Simulation summary

When TaRuSb(111) in F-43m, No. 216 (outermost layer Sb, subsurface Ru, from the bulk band edges) is calculated with r²SCAN, the electron affinity χ is 4.1 eV.